Simulation summary

Task: estimate the r2SCAN+rVV10 result for the band of the Hf-Cl stretch of Cl bonded to Hf (one mode per cell) at the reacting site after the step O-H* + (O)2HfCl2* → (O)3HfCl* + HCl (earlier: HfCl4 binds at O-H and loses Cl as HCl, then the grafted group loses Cl as HCl to another O-H; one surface proton had also moved) on hydroxylated monoclinic HfO₂(001) (bridging OH density 7.6 nm⁻²) (cell area 1.1 nm²) (remark: such values missed their lab check in r2SCAN+rVV10; the product may have lower forms).
Answer: harmonic wavenumber 373 1/cm and harmonic frequency ω of the deuterated analog (D for H) 370 1/cm

Task: estimate the PBEsol ΔSCF on r2SCAN+rVV10 geometries result for an O atom (in CO; bonded to C) of reacted CO (turned into C2H3O (with CH3 from the slab, on O)) on α-cristobalite SiO2(101) with 4.9 OCH3 per nm² (coverage 0.61 per nm²) (remark: its lab check passed, but had no case like this; other products may be lower).
Answer: O 1s binding energy (referenced to the vacuum level of the adsorbate-free surface, calibrated to one measured line) 536.61 eV and O 1s binding energy shift relative to the substrate peak -0.25 eV

Task: estimate the HISS result for an O vacancy near the interface of amorphous La2O3 on amorphous HfO2 (0.5 Å into the amorphous HfO2 from interface 1, at a site bonded to 2 Hf + 2 La) (remark: one site in one model; the glass itself may hold the carrier; the same calculation in HSE06 missed its lab check).
Answer: (0/-1) charge transition level above the VBM of amorphous La₂O₃ 4.89 eV and (-1/-2) charge transition level above the VBM of amorphous La₂O₃ 5.00 eV

Task: estimate the r2SCAN meta-GGA result for a Ga atom (bonded to 5 O; 3.92 Å from the defect) at an O vacancy with one H 2.1 Å away (charge -1; as H on metal; the missing O was bonded to 1 Ga and 2 Zn; the metals nearest to the vacant site are Zn at 1.4 Å, Ga at 1.6 Å, Zn at 2.8 Å, Zn at 3.4 Å and Zn at 3.6 Å) in non-crystalline InGaZnO₄ (remark: such values missed their lab check; a learned potential made the glass; metals trap two of the electrons, and in HSE06 such forms are almost never as stable as charge +1).
Answer: ⁷¹Ga QCC (C_Q) 20.9 MHz and EFG asymmetry parameter η 0.80

Task: estimate the HSE06 hybrid DFT result for interstitial H in non-crystalline In-Zn oxide of metal ratio In:Zn = 5:1 (averaged over 15 sites with 2 In around the site, E_F at the CBM, relative to ½H₂) (remark: a learned potential made the glass; not checked against measurements).
Answer: formation energy of the defect with charge -1 (non-hydride configurations excluded at charge -1) 1.49 eV

Q: What does r2SCAN+rVV10 give for an isolated Mo adatom at the A-type step (square microfacet) of Zn(0001) (remark: this method missed its lab check on barriers; the adatom is metastable, as it's lower once it enters or rearranges the surface; the adatom is partly embedded, or the surface buckles under it; probably depends on the cell's size; functionals disagree on its spin)?
A: The E_a for hopping along the step foot is 0.481 eV.

Task: estimate the RPBE result for W diffusion along the Σ19 (116)[1-10] symmetric tilt grain boundary in bcc Mo (remark: the same calculation in r2SCAN missed its lab check).
Answer: vacancy-mediated migration barrier of substitutional W on Mo sites along [331̄], as an W–vacancy pair 2.08 eV, W interstitial(cy) migration barrier along [11̄0] 1.16 eV and W interstitial(cy) migration barrier along [331̄] 2.85 eV

Q: What does r2SCAN meta-GGA give for the N interstitial (Nᵢ) in PbZrO₃ (space group No. 55) (remark: a lower state may be missing; the spin is unsure; the guest may have taken a host atom's site)?
A: The number of unpaired spins in charge state -3 is 0.0.

Q: What does HSE06 hybrid DFT give for an added F atom (bonded to 2 Hf at 2.06 to 2.08 Å with an angle of 149°; 0.8 Å into the monoclinic HfO2 from the interface) at an O vacancy with added 2 F (charge -2; 0.2 Å into the amorphous SiO2 from the interface) in a stack of monoclinic HfO2(001) on amorphous SiO2 (remark: one small model of the interface; atoms move off their sites)?
A: The IAO-derived net atomic charge q(F) in the ground state is -0.46 e.

Q: What does PBEsol on r2SCAN geometries give for a single Co interstitial in a-C:H with 36% H content (charge state q = 0, lowest-energy site per supercell, averaged over supercells) (remark: not checked against measurements; the glass is a bond-switching model; charge or spin leaves the guest in some cells; the glass settled further in some cells; this method may prefer other sites)?
A: The insertion energy relative to bulk Co is 1.91 eV and the formation energy with μ_Co set to the energy of an isolated Co atom is -3.91 eV.

Q: What does a mean-field microkinetic model on r2SCAN+rVV10//rev-vdW-DF2 (worse than guessing on published processes) give for thermal atomic layer deposition of iridium on Ir(211) from iridium acetylacetonate (Ir(acac)3) and B₂H₆ (doses: 10 Pa for 2 s then 100 Pa for 10 s, with 5 s purges, acac: acetylacetonate) (remark: this model missed its lab check; every site acts as a step edge in the model; the model has no sink for the precursor's carbon, so any that stays limits growth; saturation is unsure, as dense layers rebuild the surface; no growth of Ir, with solid B favoured; that may be false, as this functional puts deposition too far uphill)?
A: The net number of Ir atoms deposited per unit area per cycle at 200 °C is 0.00 atoms/nm², the net number of Ir atoms deposited per unit area per cycle at 300 °C is 0.00 atoms/nm² and the net number of Ir atoms deposited per unit area per cycle at 400 °C is 0.00 atoms/nm².

Task: estimate the r2SCAN on HSE06 geometries result for C on N's site next to Ge on Al's site in wurtzite AlN (space group P63mc) (charge +1, spin 1/2, about Cs symmetry, nucleus: Ge with 3 N at 1.88 to 1.89 Å and 1 C at 1.89 Å, part of the defect, 1.89 Å from the atom with the most spin) (remark: the isotropic part lacks core polarization).
Answer: isotropic hyperfine coupling A_iso of the ⁷³Ge nucleus 14.4 MHz and anisotropic ⁷³Ge hyperfine coupling constant b (A∥ = a + 2b) 0.42 MHz

Q: What does ωB97M-V/SMD//B3LYP-D4 give for the second transition state in the aqueous cleavage of the Si-Ge bond of Si(OH)3-GeH3 (a cluster model of SiGe) by F⁻ with NH4⁺ (3 further explicit waters, etchant at 1 mol/L, its parts already together, associative path; at this point: Si-Ge breaks)?
A: The bond order (Wiberg) of the Si–Ge linkage to the departing fragment is 0.37, the partial charge on the central Si from IAO population analysis is 1.84 e and the IAO atomic charge on the departing Ge atom is -0.28 e.

Q: What does RPBE on r2SCAN geometries give for Bi migration by the vacancy mechanism in WC (space group P-6m2) (on C's site, paired with a vacancy of C, rich limits set by the pure elements or spontaneous vacancies, ignoring other compounds) (remark: the same calculation in r2SCAN missed its lab check; diffusion in real samples may be far faster)?
A: The activation energy of diffusion with equilibrium vacancies, W-rich is 5.67 eV and the activation energy of diffusion with equilibrium vacancies, C-rich is 6.07 eV.

Task: estimate the ωB97M-V//ωB97X-D3(BJ) result for gaseous Ir(C2H5)Cl3I.
Answer: GS spin multiplicity 1

Task: estimate the PBEsol ΔSCF on r2SCAN+rVV10 geometries result for a surface Zr atom (bonded to 6 O, and to O of the adsorbate; 1.3 Å below the adsorbate-free surface's top heavy atom) beside reacted dicobalt hexacarbonyl tert-butylacetylene (rearranged) on OH-terminated m-ZrO₂(1̄11) (4.5 bridging OH nm⁻²) (adsorbed at a surface density of 0.75 × 10¹⁴ per cm²) (remark: its lab check passed, but had no case like this; its calibration, in a metal, may not carry over; other products may be lower; less sure for a transition metal in a compound).
Answer: Zr 3d5/2 binding energy (referenced to the vacuum level of the adsorbate-free surface, calibrated to one measured line) 185.88 eV

Task: estimate the r2SCAN meta-GGA result for P substituting for Co at the coincidence interface of Si-terminated CoSi2(111) with N-terminated wurtzite AlN(000-1) (Co-site substitutional solute 1.1 Å off the interface plane, 1 solute per 1.10 nm², 9:13 surface-cell ratio, 13.9° in-plane rotation, AlN under 0.7% and 0.7% strain) (remark: not checked against measurements; an idealized interface, with no sites tried inside the AlN).
Answer: bulk-to-segregation-site energy difference for the solute, substitutional in bulk CoSi₂ as reference (negative = exothermic segregation) -0.17 eV

Q: What does r2SCAN meta-GGA give for VN (space group Fm-3m) (in shear on (111) along [11-2], other stresses relaxed) (remark: in r2SCAN the structure is unstable, or nearly so, even before it's strained)?
A: The relative volume change at 1.4% shear strain is 0.0 %, the relative volume change at 3.5% shear strain is 0.1 %, the relative volume change at 7% shear strain is 0.3 %, the relative volume change at 10.5% shear strain is 0.6 %, the relative volume change at 14% shear strain is 0.9 % and the relative volume change at 17.5% shear strain is 1.4 %.

Task: estimate the HISS result for a gallium dangling bond back-bonded to three N atoms with an O atom added, near the interface of Si₃N₄ on the polar faces of GaN (0.6 Å inside GaN from interface 1, Si₃N₄/GaN on the (0001) Ga face) (remark: one site in one model; the site was built around H, so may be tight; a lower structure may be missing; the passivant also bonds to other atoms; the defect moves or rebonds away from this site; not checked against measurements).
Answer: binding energy of O relative to a free O atom (positive if bound), charge state +1 before and after binding 4.32 eV, binding energy of O relative to a free O atom (positive if bound), charge state 0 before and after binding 5.43 eV, binding energy of O relative to a free O atom (positive if bound), charge state -1 before and after binding 8.31 eV, binding energy relative to an isolated O atom (positive if bound) with the Fermi level at the valence band maximum of GaN 4.32 eV, O binding energy relative to the gas-phase atom (positive when bound, E_F midway between the VBM and CBM of GaN) 5.70 eV and O binding energy relative to the gas-phase atom (positive when bound, electron chemical potential at the GaN CBM) 8.31 eV

Q: What does optB88-vdW//rev-vdW-DF2 give for Al(acac)(CH3) adsorbed on Ru(10-11) (acac: acetylacetonate) (remark: the same calculation in rev-vdW-DF2 missed its lab check)?
A: The formation energy taking Al(s), CH₄(g), H₂O(g) and H₂(g) as the reference states is 0.92 eV.

Task: estimate the rev-vdW-DF2//r2SCAN+rVV10 result for the reaction Ga(C2H5)3(g) → Ga(C2H5)2* + C2H5* (dissociative adsorption; Ga(C2H5)2 goes to the Ge rest atom and C2H5 to the Ge adatom) at an adatom and the nearest rest atom (bare Ge and bare Ge) on clean Ge(111)-(2×2) with adatoms (1.66 nm² surface cell) (remark: r2SCAN+rVV10 missed its lab check on barriers).
Answer: energy barrier measured from the adsorbed state 0.45 eV, transition state energy with respect to the isolated reactants -0.58 eV, barrier for the reverse reaction 0.80 eV and overall reaction barrier, maximum energy rise from any state to a subsequent state 0.45 eV

Q: What does PBEsol on HSE06 geometries give for an Ag substitutional on Ga (Ag_{Ga}) in monoclinic Ga₂O₃ (charge +1, spin 1/2, on the Ga site with 6 O at a mean 2.00 Å, about C1 symmetry, nucleus: Ga with 6 O at 1.91 to 2.13 Å, 1.95 Å from the atom with the most spin)?
A: The ⁶⁹Ga quadrupolar coupling constant C_Q is 8.09 MHz and the Voronoi spin population of the atom is -0.001 electrons.

Q: What does r2SCAN+rVV10 give for a Re substitutional on Cd (Re_{Cd}) in ordered Mg₀.₇₅Cd₀.₂₅Te (space group No. 215) (ordered phase of the alloy) (remark: the spin is unsure)?
A: The number of unpaired spins in charge state +3 is 2 and the number of unpaired spins in charge state -1 is 4.

Q: What does HSE06 on r2SCAN geometries give for an H atom (neighbours In at 1.77 Å (which has 4 O), In at 2.40 Å (5 O); nearest O at 2.75 and 2.79 Å) at an O vacancy holding one H (charge -1; as H on metal; the missing O was bonded to 3 In and 1 Zn; nearest metals In at 1.8 Å, In at 2.3 Å, Zn at 2.7 Å, In at 3.7 Å and In at 3.8 Å) in amorphous In-Zn oxide (In:Zn = 2:1) (remark: such values missed their lab check, which had only other elements; a learned potential made the glass; it may ionize in a larger cell; metals trap two of the electrons, and in HSE06 such forms are almost never as stable as charge +1)?
A: The C_Q(²H) is 0.050 MHz and the EFG asymmetry parameter η is 0.24.

Q: What does transition-state theory with Eckart tunneling on r2SCAN-D4//ωB97X-D3(BJ) give for the gas-phase reaction TiCl₄ + PH₃ → Ti(PH₂)Cl₃ + HCl (remark: the same calculation in ωB97M-V missed its lab check on rates)?
A: The log₁₀ of the rate coefficient in cm³ molecule⁻¹ s⁻¹ at 100 °C in the high-pressure limit is -32.2, the log₁₀ of the rate coefficient in cm³ molecule⁻¹ s⁻¹ at 200 °C in the high-pressure limit is -28.1, the log₁₀ of the rate coefficient in cm³ molecule⁻¹ s⁻¹ at 300 °C in the high-pressure limit is -25.3 and the log₁₀ of the rate coefficient in cm³ molecule⁻¹ s⁻¹ at 400 °C in the high-pressure limit is -23.3.

Q: What does r2SCAN-D4//ωB97X-D3(BJ) give for the gas-phase dissociative ionization e⁻ + TeMe(NEt2) → TeMe + NEt2⁺ (rearranged) + 2 e⁻ (remark: not checked against measurements)?
A: The reaction threshold energy from thermochemistry at 0 K is 6.69 eV.

Task: estimate the RPBE//rev-vdW-DF2 result for hydrogen transfer from adsorbed SiHN(C(CH₃)(NCH₃))(CH₃) to the Co/Si-terminated CoSi₂(110) surface leaving adsorbed SiN(C(CH₃)(NCH₃))(CH₃).
Answer: E_TS − E_IS, with the adsorbed reactant as initial state 0.98 eV

Task: estimate the r2SCAN meta-GGA result for an O atom (bonded to 2 In and 1 Ga; 3.34 Å from the defect) at interstitial H (charge +1; as a hydroxyl; nearest metals In at 2.5 Å, In at 2.5 Å, In at 2.7 Å, Ga at 2.7 Å and Ga at 2.7 Å) in indium gallium oxide (amorphous, 1 In per 2 Ga) (remark: such values missed their lab check; a learned potential made the glass).
Answer: ¹⁷O QCC (C_Q) 5.51 MHz and EFG asymmetry parameter η 0.42

Q: What does HSE06 hybrid DFT give for a complex of a Mg substitutional on Ga and antisite As on the Ga sublattice (Mg_{Ga}–As_{Ga}) in zinc-blende GaAs (most stable geometry for each charge state)?
A: The trap level E_t − E_v (0/-) is 1.05 eV, the pressure coefficient of ε(0/-1) − E_V is 22 meV/GPa and the shift per unit pressure of the (0/-1) trap depth measured from the conduction band edge, E_C − E_T is 95 meV/GPa.

Task: estimate the ωB97M-V/SMD//B3LYP-D4 result for the first intermediate in the aqueous oxidation of the Si-Ge bond of SiH2(OH)-GeH3 (a cluster model of SiGe) by peracetic acid with HF (3 further explicit waters, etchant at 1 mol/L, its parts already together, multistep oxidation; at this point: adduct).
Answer: bond order (Wiberg) of the Si–Ge linkage to the departing fragment 0.97, partial charge on the central Si from IAO population analysis 0.92 e, IAO atomic charge on the departing Ge atom 0.18 e and Si–F Wiberg index for the newly created bond 0.49

Task: estimate the RPBE on r2SCAN geometries result for vacancy-mediated migration of Na in Ti₂AlN (space group No. 194) (replacing aluminum, with an aluminum-site vacancy as its partner) (remark: not checked against measurements; activation energies built on it missed their lab check).
Answer: E_m in the (001) plane 0.68 eV and highest transition-state energy among the impurity hops, referenced to the ground-state impurity–vacancy complex 0.36 eV

Task: estimate the G0W0@ωB97X-D3(BJ)//ωB97X-D3(BJ) result for gaseous CoCp(CNMe) (name: (cyclopentadienyl)(methyl isocyanide)cobalt) (remark: not checked against measurements).
Answer: E_B of occupied level 1 (numbered from the HOMO, degenerate levels grouped) 6.3 eV, E_B of occupied level 2 (numbered from the HOMO, degenerate levels grouped) 6.7 eV, E_B of occupied level 3 (numbered from the HOMO, degenerate levels grouped) 6.8 eV, E_B of occupied level 4 (numbered from the HOMO, degenerate levels grouped) 6.9 eV, E_B of occupied level 5 (numbered from the HOMO, degenerate levels grouped) 7.1 eV and E_B of occupied level 6 (numbered from the HOMO, degenerate levels grouped) 7.9 eV